| Formula | Case | Functional | Remark | Result |
|---|---|---|---|---|
| C2H6(ads) → 2 CH3(ads) on Ni(111) | - | harmonic transition-state theory on rev-vdW-DF2 | this method missed its lab check on barriers | log₁₀ of the forward rate constant kf (s⁻¹) at 200 °C -9.8; log₁₀ of the forward rate constant kf (s⁻¹) at 300 °C -6.1; log₁₀ of the forward rate constant kf (s⁻¹) at 400 °C -3.6; common logarithm of the rate constant of the back reaction in s⁻¹ per site, at 300 °C and unit coverages -4.9; log10 γ at 300 °C, γ = reaction probability per gas-surface collision -18.1 |
| reaction Cu(iPr-amd)* → Cu* + iPr-amd* on Al-terminated θ-CuAl2(001) precovered with 3.8 CH3 per nm² | 1.83 nm² cell, iPr-amd: N,N'-diisopropylacetamidinate | harmonic transition-state theory on r2SCAN+rVV10//rev-vdW-DF2 | the same calculation in rev-vdW-DF2 missed its lab check on clean surfaces' barriers; the surface itself rearranges; the layer rearranges into a lower form than its reference; the search may have missed a lower arrangement of the layer; may be too fast, as any rise to the separated fragments isn't counted | log₁₀ of the forward rate constant kf (s⁻¹) at 200 °C 2.9; log₁₀ of the forward rate constant kf (s⁻¹) at 300 °C 4.5; log₁₀ of the forward rate constant kf (s⁻¹) at 400 °C 5.7; log10(sr) at 300 °C, with sr the reactive sticking coefficient without blocking by the layer 0.0 |
| SiClI3(ads) → SiClI2(ads) + I(ads) on Si-terminated TaSi2(10-12) | - | harmonic transition-state theory on r2SCAN+rVV10//rev-vdW-DF2 | the same calculation in rev-vdW-DF2 missed its lab check on barriers | log₁₀ of the forward rate constant kf (s⁻¹) at 200 °C 10.3; log₁₀ of the forward rate constant kf (s⁻¹) at 300 °C 10.7; log₁₀ of the forward rate constant kf (s⁻¹) at 400 °C 11.0; log10 γ at 300 °C, γ = reaction probability per gas-surface collision -0.9 |
| the reaction MoHO2F* + H* → MoO2F* + H2* on Mo(110) | - | harmonic transition-state theory on r2SCAN+rVV10//rev-vdW-DF2 | the same calculation in rev-vdW-DF2 missed its lab check on barriers; only an estimate, as no saddle converged | 200 °C forward rate constant per site at unit coverages, log10(k/s⁻¹) -4.4; 300 °C forward rate constant per site at unit coverages, log10(k/s⁻¹) -1.2; 400 °C forward rate constant per site at unit coverages, log10(k/s⁻¹) 1.1; common logarithm of the rate constant of the back reaction in s⁻¹ per site, at 300 °C and unit coverages 6.0 |
| HCOOH* + Cl* → HCOO* + HCl* on Ir(111) | - | harmonic transition-state theory on optB88-vdW//rev-vdW-DF2 | the same calculation in rev-vdW-DF2 missed its lab check on barriers | 200 °C forward rate constant per site at unit coverages, log10(k/s⁻¹) 9.5; 300 °C forward rate constant per site at unit coverages, log10(k/s⁻¹) 10.4; 400 °C forward rate constant per site at unit coverages, log10(k/s⁻¹) 10.9 |
| dissociation of adsorbed CH3CHCH2 into adsorbed CH2CHCH2 and H on the Co/Si-terminated CoSi2(110) surface | - | harmonic transition-state theory on r2SCAN+rVV10//rev-vdW-DF2 | the same calculation in rev-vdW-DF2 missed its lab check on barriers | log₁₀ of the forward rate constant kf (s⁻¹) at 200 °C 5.8; log₁₀ of the forward rate constant kf (s⁻¹) at 300 °C 7.0; log₁₀ of the forward rate constant kf (s⁻¹) at 400 °C 7.9; common logarithm of the rate constant of the back reaction in s⁻¹ per site, at 300 °C and unit coverages 8.2; log10 γ at 300 °C, γ = reaction probability per gas-surface collision 0.0 |
| reaction NH3* → NH2* + H* on Si-terminated ZrSi2(021) (axes c < a < b) | - | harmonic transition-state theory on rev-vdW-DF2 | this method missed its lab check on barriers | log₁₀ of the forward rate constant kf (s⁻¹) at 200 °C 5.2; log₁₀ of the forward rate constant kf (s⁻¹) at 300 °C 6.5; log₁₀ of the forward rate constant kf (s⁻¹) at 400 °C 7.4; common logarithm of the rate constant of the back reaction in s⁻¹ per site, at 300 °C and unit coverages -3.5; log10 γ at 300 °C, γ = reaction probability per gas-surface collision -1.7 |
| SiHCl(ads) → SiH(ads) + Cl(ads) on Si-terminated tetragonal MoSi2(112) | - | harmonic transition-state theory on r2SCAN+rVV10//rev-vdW-DF2 | the same calculation in rev-vdW-DF2 missed its lab check on barriers | log₁₀ of the forward rate constant kf (s⁻¹) at 200 °C 8.9; log₁₀ of the forward rate constant kf (s⁻¹) at 300 °C 9.5; log₁₀ of the forward rate constant kf (s⁻¹) at 400 °C 9.9 |
| SiFI2(ads) → SiI2(ads) + F(ads) on Si-terminated NbSi2(10-12) | - | harmonic transition-state theory on rev-vdW-DF2 | this method missed its lab check on barriers | log₁₀ of the forward rate constant kf (s⁻¹) at 200 °C 6.5; log₁₀ of the forward rate constant kf (s⁻¹) at 300 °C 7.6; log₁₀ of the forward rate constant kf (s⁻¹) at 400 °C 8.3 |
| the reaction C2H6* → 2 CH3* on Si-terminated MnP-type RhSi(011) (axes b < a < c) | - | harmonic transition-state theory on optB88-vdW//rev-vdW-DF2 | the same calculation in rev-vdW-DF2 missed its lab check on barriers | log₁₀ of the forward rate constant kf (s⁻¹) at 200 °C -10.3; log₁₀ of the forward rate constant kf (s⁻¹) at 300 °C -6.2; log₁₀ of the forward rate constant kf (s⁻¹) at 400 °C -3.3; common logarithm of the rate constant of the back reaction in s⁻¹ per site, at 300 °C and unit coverages -13.2; log10 γ at 300 °C, γ = reaction probability per gas-surface collision -17.5 |
| Hf(NH2)I2* dissociation into HfI2* and NH2* on the Hf/N-terminated HfN(100) surface | - | harmonic transition-state theory on optB88-vdW//rev-vdW-DF2 | the same calculation in rev-vdW-DF2 missed its lab check on barriers | log₁₀ of the forward rate constant kf (s⁻¹) at 200 °C 1.7; log₁₀ of the forward rate constant kf (s⁻¹) at 300 °C 3.6; log₁₀ of the forward rate constant kf (s⁻¹) at 400 °C 5.0 |
| dissociation AlH* → Al* + H* on Al/Co-terminated CoAl(110) | - | harmonic transition-state theory on RPBE//rev-vdW-DF2 | - | log₁₀ of the forward rate constant kf (s⁻¹) at 200 °C 10.3; log₁₀ of the forward rate constant kf (s⁻¹) at 300 °C 10.8; log₁₀ of the forward rate constant kf (s⁻¹) at 400 °C 11.2; common logarithm of the rate constant of the back reaction in s⁻¹ per site, at 300 °C and unit coverages 10.2 |
| reaction Ru(C6H6)(chd)* → Ru(cyclo[CCHCHCHCHCH])(chd)* + H* on Ru(0001) precovered with 7.5 NH per nm² | 1.59 nm² cell, chd: 1,3-cyclohexadiene | harmonic transition-state theory on r2SCAN+rVV10//rev-vdW-DF2 | the same calculation in rev-vdW-DF2 missed its lab check on clean surfaces' barriers; may be too fast, as any rise to the separated fragments isn't counted | log₁₀ of the forward rate constant kf (s⁻¹) at 200 °C 3.6; log₁₀ of the forward rate constant kf (s⁻¹) at 300 °C 5.1; log₁₀ of the forward rate constant kf (s⁻¹) at 400 °C 6.1; log10(sr) at 300 °C, with sr the reactive sticking coefficient without blocking by the layer -3.4 |
| dissociation of adsorbed SiHF2 into adsorbed SiF2 and H on the Ni/Si-terminated NiSi(111) surface | - | harmonic transition-state theory on rev-vdW-DF2 | this method missed its lab check on barriers | log₁₀ of the forward rate constant kf (s⁻¹) at 200 °C 9.7; log₁₀ of the forward rate constant kf (s⁻¹) at 300 °C 10.2; log₁₀ of the forward rate constant kf (s⁻¹) at 400 °C 10.5; common logarithm of the rate constant of the back reaction in s⁻¹ per site, at 300 °C and unit coverages 6.0 |
| the reaction CFC(O)O* → CC(O)O* + F* on Rh(211) | - | harmonic transition-state theory on optB88-vdW//rev-vdW-DF2 | the same calculation in rev-vdW-DF2 missed its lab check on barriers | log₁₀ of the forward rate constant kf (s⁻¹) at 200 °C 7.7; log₁₀ of the forward rate constant kf (s⁻¹) at 300 °C 8.7; log₁₀ of the forward rate constant kf (s⁻¹) at 400 °C 9.4; common logarithm of the rate constant of the back reaction in s⁻¹ per site, at 300 °C and unit coverages -1.4 |
| the reaction TiHI3* → TiI3* + H* on Al-terminated Al3Ti(110) | - | harmonic transition-state theory on optB88-vdW//rev-vdW-DF2 | the same calculation in rev-vdW-DF2 missed its lab check on barriers; the saddle has no imaginary mode on a rigid slab | log₁₀ of the forward rate constant kf (s⁻¹) at 200 °C 6.4; log₁₀ of the forward rate constant kf (s⁻¹) at 300 °C 7.5; log₁₀ of the forward rate constant kf (s⁻¹) at 400 °C 8.4; common logarithm of the rate constant of the back reaction in s⁻¹ per site, at 300 °C and unit coverages 9.6 |
| conversion of adsorbed MoO(NH2) to adsorbed Mo(NH)(OH) on Mo/N-terminated β-Mo2N(001) | - | harmonic transition-state theory on rev-vdW-DF2 | this method missed its lab check on barriers; a much lower path may exist | log₁₀ of the forward rate constant kf (s⁻¹) at 200 °C -13.0; log₁₀ of the forward rate constant kf (s⁻¹) at 300 °C -8.5; log₁₀ of the forward rate constant kf (s⁻¹) at 400 °C -5.3; log10 kr (s⁻¹) for the reverse reaction at 300 °C -3.9 |
| dissociation of adsorbed cyclo[C(CH3)(SiH3)CHCHCHCH] into adsorbed MeCp and SiH3 on the Si-terminated (011) surface of PtSi (lattice parameters b < a < c) | - | harmonic transition-state theory on rev-vdW-DF2 | this method missed its lab check on barriers | log₁₀ of the forward rate constant kf (s⁻¹) at 200 °C 0.4; log₁₀ of the forward rate constant kf (s⁻¹) at 300 °C 2.5; log₁₀ of the forward rate constant kf (s⁻¹) at 400 °C 4.0; common logarithm of the rate constant of the back reaction in s⁻¹ per site, at 300 °C and unit coverages -4.1; log10 γ at 300 °C, γ = reaction probability per gas-surface collision -0.8 |
| CH3I* dissociation to CH3* + I* at the (110) surface of tungsten | - | harmonic transition-state theory on r2SCAN+rVV10//rev-vdW-DF2 | the same calculation in rev-vdW-DF2 missed its lab check on barriers | log₁₀ of the forward rate constant kf (s⁻¹) at 200 °C 10.7; log₁₀ of the forward rate constant kf (s⁻¹) at 300 °C 11.1; log₁₀ of the forward rate constant kf (s⁻¹) at 400 °C 11.4; common logarithm of the rate constant of the back reaction in s⁻¹ per site, at 300 °C and unit coverages -10.0; log10 γ at 300 °C, γ = reaction probability per gas-surface collision 0.0 |
| formation of Al(N(CH3)2)* and (Cp)* from Al(N(CH3)2)(Cp)* on IrAl(110) with a terminating layer of Al and Ir atoms | - | harmonic transition-state theory on rev-vdW-DF2 | this method missed its lab check on barriers | log₁₀ of the forward rate constant kf (s⁻¹) at 200 °C 9.3; log₁₀ of the forward rate constant kf (s⁻¹) at 300 °C 10.1; log₁₀ of the forward rate constant kf (s⁻¹) at 400 °C 10.7; common logarithm of the rate constant of the back reaction in s⁻¹ per site, at 300 °C and unit coverages 9.7 |
| reaction Ni(Cp)* → Ni(cyclo[CCHCHCHCH])* + H* on Al/Ni-terminated NiAl(110) precovered with 1.8 Ni(Cp) per nm² | 1.64 nm² of surface per periodic cell | harmonic transition-state theory on optB88-vdW//rev-vdW-DF2 | the same calculation in rev-vdW-DF2 missed its lab check on clean surfaces' barriers | log₁₀ of the forward rate constant kf (s⁻¹) at 200 °C -5.9; log₁₀ of the forward rate constant kf (s⁻¹) at 300 °C -2.6; log₁₀ of the forward rate constant kf (s⁻¹) at 400 °C -0.3; common logarithm of the rate constant of the back reaction in s⁻¹ per site, at 300 °C and unit coverages 4.7 |
| the reaction HCO* → CO* + H* on Sc/Si-terminated ScSi(010) (axes c < a < b) | - | harmonic transition-state theory on optB88-vdW//rev-vdW-DF2 | the same calculation in rev-vdW-DF2 missed its lab check on barriers; the program warned about an electronic state | log₁₀ of the forward rate constant kf (s⁻¹) at 200 °C 7.5; log₁₀ of the forward rate constant kf (s⁻¹) at 300 °C 8.6; log₁₀ of the forward rate constant kf (s⁻¹) at 400 °C 9.4; common logarithm of the rate constant of the back reaction in s⁻¹ per site, at 300 °C and unit coverages 7.2 |
| dissociation of adsorbed C2H6 into adsorbed C2H5 and H on the Co/Si-terminated CoSi(100) surface | - | harmonic transition-state theory on optB88-vdW//rev-vdW-DF2 | the same calculation in rev-vdW-DF2 missed its lab check on barriers | log₁₀ of the forward rate constant kf (s⁻¹) at 200 °C 5.0; log₁₀ of the forward rate constant kf (s⁻¹) at 300 °C 6.3; log₁₀ of the forward rate constant kf (s⁻¹) at 400 °C 7.1; common logarithm of the rate constant of the back reaction in s⁻¹ per site, at 300 °C and unit coverages 8.9; log10 γ at 300 °C, γ = reaction probability per gas-surface collision -5.1 |
| elementary step SiH3SiHSiH3* → SiH3SiH* + SiH3* on Ni-terminated δ-phase Ni2Si(100) (b < a < c setting) | - | harmonic transition-state theory on r2SCAN+rVV10//rev-vdW-DF2 | the same calculation in rev-vdW-DF2 missed its lab check on barriers; a bond is so stretched that an adsorbate may be little more than its pieces; the barrier may be too low, as DFT didn't follow the whole path; only an estimate, as no saddle converged | log₁₀ of the forward rate constant kf (s⁻¹) at 200 °C 7.7; log₁₀ of the forward rate constant kf (s⁻¹) at 300 °C 8.6; log₁₀ of the forward rate constant kf (s⁻¹) at 400 °C 9.2 |
| reaction CH3C(CH2)CH2* → tmm* + H* on Ru/Si-terminated CsCl-type RuSi(110) | tmm: trimethylenemethane | harmonic transition-state theory on optB88-vdW//rev-vdW-DF2 | the same calculation in rev-vdW-DF2 missed its lab check on barriers | log₁₀ of the forward rate constant kf (s⁻¹) at 200 °C 2.0; log₁₀ of the forward rate constant kf (s⁻¹) at 300 °C 3.8; log₁₀ of the forward rate constant kf (s⁻¹) at 400 °C 5.1; common logarithm of the rate constant of the back reaction in s⁻¹ per site, at 300 °C and unit coverages 6.7 |
| reaction Ti(N(CH3)2)3(Cp)* → Ti(cyclo[CCHCHCHCH])(N(CH3)2)3* + H* on Si-terminated TiSi(210) (axes b < c < a) | - | harmonic transition-state theory on optB88-vdW//rev-vdW-DF2 | the same calculation in rev-vdW-DF2 missed its lab check on barriers; the barrier may be too low, as DFT didn't follow the whole path | log₁₀ of the forward rate constant kf (s⁻¹) at 200 °C 7.9; log₁₀ of the forward rate constant kf (s⁻¹) at 300 °C 8.7; log₁₀ of the forward rate constant kf (s⁻¹) at 400 °C 9.2; common logarithm of the rate constant of the back reaction in s⁻¹ per site, at 300 °C and unit coverages 0.5; log10 γ at 300 °C, γ = reaction probability per gas-surface collision -0.1 |
| Al(C2H5)2(ads) → Al(C2H5)(ads) + C2H5(ads) on Al3Ta(110) with Al termination | - | harmonic transition-state theory on rev-vdW-DF2 | this method missed its lab check on barriers; no saddle was found on the path | log₁₀ of the forward rate constant kf (s⁻¹) at 200 °C 10.8; log₁₀ of the forward rate constant kf (s⁻¹) at 300 °C 11.3; log₁₀ of the forward rate constant kf (s⁻¹) at 400 °C 11.6; common logarithm of the rate constant of the back reaction in s⁻¹ per site, at 300 °C and unit coverages 13.1 |
| dissociation of adsorbed BN into adsorbed B and N on Al/Rh-terminated RhAl(110) | - | harmonic transition-state theory on RPBE//rev-vdW-DF2 | - | log₁₀ of the forward rate constant kf (s⁻¹) at 200 °C -6.0; log₁₀ of the forward rate constant kf (s⁻¹) at 300 °C -2.7; log₁₀ of the forward rate constant kf (s⁻¹) at 400 °C -0.3; common logarithm of the rate constant of the back reaction in s⁻¹ per site, at 300 °C and unit coverages 6.1 |
| reaction Si2Cl6* → 2 SiCl3* on Si-terminated C49-TiSi2(021) (axes a < c < b) | - | harmonic transition-state theory on optB88-vdW//rev-vdW-DF2 | the same calculation in rev-vdW-DF2 missed its lab check on barriers; only an estimate, as no saddle converged; further bonds break past the saddle | log₁₀ of the forward rate constant kf (s⁻¹) at 200 °C 3.5; log₁₀ of the forward rate constant kf (s⁻¹) at 300 °C 5.0; log₁₀ of the forward rate constant kf (s⁻¹) at 400 °C 6.0; common logarithm of the rate constant of the back reaction in s⁻¹ per site, at 300 °C and unit coverages -5.3; log10 γ at 300 °C, γ = reaction probability per gas-surface collision -6.9 |
| the reaction CCCC* → 2 C2* on Al-terminated γ-TiAl(110) | - | harmonic transition-state theory on optB88-vdW//rev-vdW-DF2 | the same calculation in rev-vdW-DF2 missed its lab check on barriers | log₁₀ of the forward rate constant kf (s⁻¹) at 200 °C 6.2; log₁₀ of the forward rate constant kf (s⁻¹) at 300 °C 7.5; log₁₀ of the forward rate constant kf (s⁻¹) at 400 °C 8.4; common logarithm of the rate constant of the back reaction in s⁻¹ per site, at 300 °C and unit coverages 6.5 |
| the reaction Al(CH3)Cl* → Al(CH3)* + Cl* on Al/Sc-terminated Al3Sc(111) | - | harmonic transition-state theory on r2SCAN+rVV10//rev-vdW-DF2 | the same calculation in rev-vdW-DF2 missed its lab check on barriers | log₁₀ of the forward rate constant kf (s⁻¹) at 200 °C 10.9; log₁₀ of the forward rate constant kf (s⁻¹) at 300 °C 11.2; log₁₀ of the forward rate constant kf (s⁻¹) at 400 °C 11.5; common logarithm of the rate constant of the back reaction in s⁻¹ per site, at 300 °C and unit coverages 10.8 |
| the reaction TiNCl* + H* → TiN* + HCl* on N/Ti-terminated TiN(100) | - | harmonic transition-state theory on optB88-vdW//rev-vdW-DF2 | the same calculation in rev-vdW-DF2 missed its lab check on barriers; freeing the products takes more than this barrier; a lower minimum lies just before the saddle; only an estimate, as no saddle converged; a reactant or product has no intact minimum | 200 °C forward rate constant per site at unit coverages, log10(k/s⁻¹) -9.4; 300 °C forward rate constant per site at unit coverages, log10(k/s⁻¹) -5.3; 400 °C forward rate constant per site at unit coverages, log10(k/s⁻¹) -2.4 |